Simulation summary

r2SCAN+U predicts that ZnFeGe2O6 (space group C2/c) has an electrons per atom (filled shells, Ge 4p) of 1.0, a band centre from the valence band top (filled shells, Ge 4p) of -6.43 eV, an electrons per atom (filled shells, O 2p) of 5.1 and a band centre from the valence band top (filled shells, O 2p) of -4.78 eV.
r²SCAN gives MgAg4Sn (space group Cmmm) an electrons per atom (filled shells, Ag 4d) of 9.9, a band centre from the Fermi level (filled shells, Ag 4d) of -5.12 eV, an electrons per atom (filled shells, Sn 5s) of 1.7, a band centre from the Fermi level (filled shells, Sn 5s) of -7.63 eV, an electrons per atom (filled shells, Sn 5p) of 3.6 and a band centre from the Fermi level (filled shells, Sn 5p) of -3.25 eV.
r²SCAN gives CrFe2Ir3 (space group Cmmm) an electrons per atom (filled shells, Cr 3d) of 4.9, a band centre from the Fermi level (filled shells, Cr 3d) of -2.44 eV, an electrons per atom (filled shells, Fe 3d) of 6.5, a band centre from the Fermi level (filled shells, Fe 3d) of -3.86 eV, an electrons per atom (filled shells, Ir 5d) of 8.0 and a band centre from the Fermi level (filled shells, Ir 5d) of -3.50 eV.
r²SCAN predicts that Cs2NaSbF6 (space group R-3m) has an electrons per atom (filled shells, F 2p) of 5.7 and a band centre from the valence band top (filled shells, F 2p) of -3.71 eV.
r²SCAN predicts that BaPt3 (space group R-3m) has an electrons per atom (filled shells, Ba 5p) of 6.0, a band centre from the Fermi level (filled shells, Ba 5p) of -13.59 eV, an electrons per atom (filled shells, Pt 5d) of 9.1 and a band centre from the Fermi level (filled shells, Pt 5d) of -3.04 eV.
r²SCAN predicts that Sr2Au4Ge3As (space group P-4m2) has an electrons per atom (filled shells, As 4s) of 1.9, a band centre from the Fermi level (filled shells, As 4s) of -11.01 eV, an electrons per atom (filled shells, As 4p) of 3.8 and a band centre from the Fermi level (filled shells, As 4p) of -3.63 eV.
r²SCAN predicts that Ca3Pd7Sb4 (space group C2/m) has an electrons per atom (filled shells, Pd 4d) of 9.4, a band centre from the Fermi level (filled shells, Pd 4d) of -3.03 eV, an electrons per atom (filled shells, Sb 5s) of 1.6, a band centre from the Fermi level (filled shells, Sb 5s) of -9.94 eV, an electrons per atom (filled shells, Sb 5p) of 3.8 and a band centre from the Fermi level (filled shells, Sb 5p) of -3.41 eV.
r²SCAN predicts that Ti8Ga4C3N (space group P-3m1) has an electrons per atom (filled shells, Ti 3d) of 2.8, a band centre from the Fermi level (filled shells, Ti 3d) of -2.37 eV, an electrons per atom (filled shells, Ga 4s) of 1.2, a band centre from the Fermi level (filled shells, Ga 4s) of -5.97 eV, an electrons per atom (filled shells, Ga 4p) of 2.3 and a band centre from the Fermi level (filled shells, Ga 4p) of -2.58 eV.